Simulation summary

Q: What does r²SCAN+U+rVV10 give for NaSnVCl₆ [P3̄1c]?
A: The magnitude of the Cl quadrupole coupling constant is 21.6 MHz and the frequency of the uppermost Cl NQR line is 11.2 MHz.

Task: estimate the r²SCAN+U result for CeGdAl₂O₆ [Imm2].
Answer: magnitude of the Al quadrupole coupling constant 0.556 MHz and frequency of the uppermost Al NQR line 0.166 MHz

Q: What does r²SCAN give for CaZnPF [P4/nmm]?
A: The magnitude of the Zn quadrupole coupling constant is 2.56 MHz, the frequency of the uppermost Zn NQR line is 0.769 MHz, the principal EFG component Vzz at the P site is -0.13 ×10²¹ V/m², the P quadrupolar asymmetry parameter ηQ is 0.00, the principal EFG component Vzz at the F site is 0.57 ×10²¹ V/m² and the F quadrupolar asymmetry parameter ηQ is 0.00.

Q: What does r²SCAN give for CaCu₃Al₂ [P6/mmm]?
A: The magnitude of the Cu quadrupole coupling constant is 5.62 MHz, the frequency of the uppermost Cu NQR line is 3.02 MHz, the principal EFG component Vzz at the Al site is -2.24 ×10²¹ V/m², the Al quadrupolar asymmetry parameter ηQ is 0.00, the magnitude of the Al quadrupole coupling constant is 7.95 MHz and the frequency of the uppermost Al NQR line is 2.39 MHz.

Task: estimate the r²SCAN result for Sr₄MgGa [C2/c].
Answer: magnitude of the Ga quadrupole coupling constant 38.2 MHz and frequency of the uppermost Ga NQR line 19.4 MHz

Q: What does r²SCAN give for PuPdGa [P6₃/mmc]?
A: The magnitude of the Ga quadrupole coupling constant is 51.8 MHz and the frequency of the uppermost Ga NQR line is 25.9 MHz.

Q: What does r²SCAN+rVV10 give for CrTi2S6 [C2/m]?
A: The magnitude of the Ti quadrupole coupling constant is 13.3 MHz and the frequency of the uppermost Ti NQR line is 2.86 MHz.

Q: What does r²SCAN+rVV10 give for C₈H₆Br₃NO [Pca2₁]?
A: The magnitude of the N quadrupole coupling constant is 3.46 MHz and the frequency of the uppermost N NQR line is 2.94 MHz.